Calculated properties

Calculations on substitutional molybdenum on the indium site (MoIn) in cubic indium oxide (charge +1, spin 1, on the In site with 6 O at a mean 2.19 Å, about C2 symmetry, nucleus: In with 6 O at 2.12 to 2.30 Å, 3.39 Å from the atom with the most spin, mean of 2 alike) with HSE06 yield a ¹¹⁵In nuclear quadrupole coupling constant of -91.3 MHz, an asymmetry parameter η of 0.66, a net unpaired spin inside the atomic Voronoi polyhedron of 0.006 electrons, a net s-electron spin within the atom's projector augmented-wave sphere of 0.005 electrons and a p-orbital spin population in the atom's PAW sphere of 0.002 electrons. Calculations on initially bare Rh(100), after adsorbing 10.5 S per nm² (1.15 nm² cell) with r2SCAN+rVV10 (remark: a rebuilt layer, which a real surface needn't reach; from a provisional projection; its electronic state is in doubt; r2SCAN+rVV10's magnetism here may be an artefact) yield an ICOHP_avg before modification (unbroken backbonds to Rh neighbors, lifted surface Rh coordinated to 4 added S) of -1.44 eV and an average ICOHP per intact back bond to Rh on the modified surface (raised surface Rh coordinated by 4 added S) of -0.65 eV. With r2SCAN, we obtain for an O atom (bonded to 3 In and 1 Ga; 2.91 Å from the defect) (the higher in shift of 2 such) at an O vacancy holding one H (charge +1; as H on metal; the missing O was bonded to 4 In; nearest metals In at 2.2 Å, In at 2.4 Å, In at 2.6 Å, In at 2.7 Å and Ga at 2.9 Å) in a-InGaO (In:Ga = 3:1) (remark: not checked against measurements; a learned potential made the glass; without the cell's charged background, about 0.2 eV higher per unit of positive charge; with the core hole its sign may differ) an initial-state chemical shift of the O 1s binding energy from its mean in the defect-free film of 0.30 eV and an initial-state contribution to the O 1s binding energy shift, referenced to the same atom with no defect present of 0.13 eV. With RPBE, we obtain for Nb solute at the Σ3 (112)[1-10] STGB in fcc Cu (one solute per 0.63 nm² of boundary area) (remark: only its sign in r2SCAN was checked against measurements) a ΔW_sep per solute atom (Rice-Wang), solute at the most stable site of either fracture surface, negative for embrittlement of 0.13 eV. With DD-r2SCAN + one-dimensional multiphonon theory with HSE06 coupling, we obtain for a carbon self-interstitial paired with a carbon self-interstitial (C_i–C_i) in 4H-silicon carbide (spin-polarized, total moment 1 μB at charge state +1 and 0 μB at charge state 0) (remark: such values missed their lab check badly, and real capture can be far faster) a direct NMP hole capture cross section, 300 K, charge state 0 of 1.6e-16 cm². Calculations on layered hexagonal (held flat) AlN with Si on 6.25% of the cation sites and compensating vacancies on 2.08% of the cation sites (clamped to the wurtzite phase's (0001) plane at -3% biaxial strain, one quasi-random Al44Si3N48 cell) with r2SCAN (remark: not checked against measurements) yield an energy relative to the wurtzite film of 636.7 meV per formula unit. Calculations on solute Fe atoms in titanium disilicide [Cmcm, #63] (element-rich limits at μ_i = μ_i(pure element) or where a vacancy formation energy reaches zero, other compounds neglected) with PBEsol on r2SCAN geometries (remark: not checked against measurements; this route is in doubt) yield an equilibrium interstitial diffusion activation energy Q in the Ti-rich limit, measured from its lowest-energy site of 3.98 eV and an equilibrium interstitial diffusion activation energy Q in the Si-rich limit, measured from its lowest-energy site of 3.82 eV. Calculations on N vacancy in the vicinity of the a-Si3N4/a-Al2O3 interface (0.3 Å into the amorphous Si3N4 from interface 1, total charge +1, reaction: among the atoms of the N vacancy + H2, a step that breaks Si-Si, Al-O, Al-O and H-H and forms Si-H, Si-H, Al-O and Al-H) with HISS (remark: one path at one site in one model; a more direct path may be much lower; not checked against measurements) yield a ΔE‡ (forward) of 0.74 eV and a reverse barrier of 1.41 eV. Calculations on the reaction Al(hfac)* → Al* + hfac* on Al-terminated θ-CuAl2(001) precovered with 8.2 F per nm² (1.83 nm² cell, hfac: hexafluoroacetylacetonate) with rev-vdW-DF2 (remark: this method missed its lab check on clean surfaces' barriers; the surface itself rearranges; the barrier may be too high, as the path starts above the reactants' lowest state; the layer rearranges into a higher form than its reference, and a lower one may exist; may include a further rebuilding of the surface) yield a forward activation barrier from the adsorbed reactant of 1.41 eV. Calculations on gaseous Sn(vinyl) (name: vinyltin) with G0W0@ωB97X-D3(BJ)//ωB97X-D3(BJ) (remark: not checked against measurements) yield a negative of the energy of occupied level 7 relative to vacuum, counted from the highest, degenerate levels grouped of 14.4 eV, a negative of the energy of occupied level 8 relative to vacuum, counted from the highest, degenerate levels grouped of 15.8 eV, a negative of the energy of occupied level 9 relative to vacuum, counted from the highest, degenerate levels grouped of 15.9 eV, a negative of the energy of occupied level 10 relative to vacuum, counted from the highest, degenerate levels grouped of 18.8 eV and a negative of the energy of occupied level 11 relative to vacuum, counted from the highest, degenerate levels grouped of 24.0 eV. With HSE06, we obtain for substitutional carbon on the oxygen site (CO) in hexagonal lanthanum oxide [P-3m1, #164] (spin magnetic moments of 0 and 1 μB in charge states +6 and +5, respectively, metastable in charge state +6) (remark: one charge is never the lowest (negative U); an unsure charge correction; other motions may carry the capture; such barriers missed their lab check, and real ones can be far lower) a Marcus activation energy for electron capture by the defect in charge state +6 of 0.03 eV. Calculations on the reaction SiH2Cl* → SiH2* + Cl* (decomposition of an adsorbed fragment; the group's Cl moves to a surface Si atom that is three or more bonds from its site, and its Si atom bonds to a surface Si atom that is two bonds from its site) at the two atoms of one dimer (Si-SiH2Cl and Si-Cl) on otherwise clean Si(001)-2×1 with an in-plane strain of +3.0% (periodic surface cell, 2.51 nm²) with r2SCAN+rVV10 (remark: not checked against measurements; a bare dimer is flat rather than buckled in some state; on this stretched face a flat dimer may be lower; the path was followed in a higher electronic state; the reference surface relaxed to a lower form) yield an energy of reaction of -0.70 eV. Calculations on the reaction SiCl2N(CH3)2* → SiClN(CH3)2* + Cl* on Sc/Si-terminated ScSi(010) (axes c < a < b) with rev-vdW-DF2 (remark: this method missed its lab check; the saddle has no imaginary mode on a rigid slab) yield a forward activation barrier from the adsorbed reactant of 0.00 eV. Calculations on a freestanding NW (wire axis ∥ [2-1-10], D = 0.76 nm) of Pd2Al3 [P-3m1, #164] (12 atoms/cell, cell formula Al7Pd5, 300 K, I ∥ wire axis) with RPBE on rescaled r2SCAN geometries (remark: not checked against measurements; partly reconstructed from the ideal cut) yield a ballistic conductance of 3.32 G₀, a ballistic conductance normalised to cross-sectional area of 0.553 ×10¹⁵ S/m², a ballistic conductance per unit area normalised by its bulk value of 1.01 and a conductivity ratio σ/σ_bulk assuming equal, constant relaxation times of 0.566. With LAK ΔSCF on r2SCAN geometries, we obtain for an O atom (bonded to 2 Si at 1.61 to 1.66 Å with an angle of 134°; 2.6 Å from the defect's centre; 3.7 Å into the amorphous SiO2 from the electrode's outer plane) at an O vacancy (3.9 Å into the amorphous SiO2 from the electrode's outer plane) in a stack of metal-insulator-metal stack (amorphous SiO2, TiN(001) electrodes, O excess of 1.7 atoms/nm²) (remark: atoms' shifts narrowly missed their lab check; one small model of the interface; the oxide's binding energies are probably too high) a Fermi-level-referenced O 1s binding energy (calibrated with one measured line) of 532.73 eV. With r2SCAN ΔSCF on r2SCAN+rVV10 geometries, we obtain for a C atom (bonded to H, O and 2 C) of intact adsorbed AlMe2(OiPr) on TaN(100) (cubic, clean, distorted) (coverage = 0.65/nm2) (remark: not checked against measurements; the thin slab distorts; the surface is metastable, as it has a lower form; the slab is probably too thin, so it may be 0.4 eV off) an initial-state part of the C 1s shift (relative to C bonded to H, O and 2 C in gaseous AlMe2(OiPr), after adding the adsorbate-free surface's work function) of 0.71 eV.